Simulation summary

With PBE, we obtain for WMg₆SeO₁₂ (space group R3̄, #148) a calculated VBM–CBM gap of 2.8 eV. Calculations on wurtzite zinc(II) oxide (external pressure of 8 GPa) with GW (G0W0 from PBE) yield a calculated VBM–CBM gap of 2.2 eV. Experimentally, ZnO (P63mc) at ambient pressure has a band gap of 3.35 eV (300 K). With HSE06@PBE, we obtain for LaY5Ta2O14 (space group C2/m) a calculated VBM–CBM gap of 5.4 eV. Calculations on VNbN₂ (space group Pmma, #51) (+1.5% equibiaxial strain in (010)) with PBEsol yield a calculated VBM–CBM gap of 0.0 eV. Calculations on Al₂In₃Sc₂N₇ (space group R3m, #160) ([0001] axis strained uniaxially by +1.5%) with PBEsol yield a calculated VBM–CBM gap of 1.5 eV. With PBE, we obtain for ordered Zr₀.₂₅Ti₀.₇₅Si (space group Cc, #9) (-0.75% equibiaxial strain in (001)) a calculated VBM–CBM gap of 0.0 eV. With HSE06, we obtain for CrK₃F₇ (space group P4/mbm, #127) (ferromagnetic) a calculated VBM–CBM gap of 2.3 eV. With r2SCAN, we obtain for ordered Mg₀.₅Zn₀.₅Si₂O₅ (space group Amm2, #38) (keeping the MgZnGe₄O₁₀ lattice) a calculated VBM–CBM gap of 3.7 eV.